Computed values

r2SCAN with HSE06's shift run on a-Se-Sb-As (24 at.% Sb and 18 at.% As, balance Se) (remark: a learned potential made the glass) finished: refractive index n at λ = 1550 nm = 3.115